Crystal, System, Method, net Bader charge of the zirconium atom in the ground state [e], "Final-state Bader charge of Zr, including the core-hole charge [e]"
bare monoclinic ZrO2(-111), "surface Zr atom (bonded to 6 O, and to O of the adsorbate; 1.3 Å below the adsorbate-free surface's top heavy atom) beside intact adsorbed iPrOH, coverage 0.75 per nm²", r2SCAN on r2SCAN+rVV10 geometries, 2.65, 2.70